Ca2LaN (I4/mmm)
functional: DFT (r2SCAN)
ΔE_f: -0.6 eV atom⁻¹

Li4Ni3Ti3Nb2O16 (Cm)
functional: r2SCAN+U
mean atomic volume: 10 Å^3/atom

Sb2Se3 (P21/c)
functional: r2SCAN+rVV10
net magnetic moment μ: 0.0 μ_B/atom

Si2ON2 (Cmc21), (110) surface plane
functional: DFT-PBEsol
E_vac − E_VBM: 6.8 eV

Pt2GaSb (Pmn21)
functional: r2SCAN+rVV10
intermediate-to-maximum principal plasma frequency ratio: 0.95
solar absorption efficiency of a flat surface: 43 %
visible light transmission (VLT) at 10 nm film thickness: 19 %
quasi-static Q_LSPR (−ε_1/ε_2) at 633 nm: 0.00
optical reflectivity at a wavelength of 633 nm: 54 %
difference in reflectivity between polarization directions at a wavelength of 633 nm: 9 points

MgTe (F-43m)
functional: r2SCAN with the gap of HSE06, with independent particles
extinction coefficient k of the film at 193 nm: 1.91
film n at 193 nm: 2.21

antifluorite Na2O
functional: DFT (r2SCAN)
ΔE_f: -1.4 eV atom⁻¹
expt.: formation enthalpy = -99 kcal/mol (298 K)

KZnAs (P63/mmc)
functional: r2SCAN+rVV10
modulus of elasticity in shear: 28 GPa
Young's modulus E: 67 GPa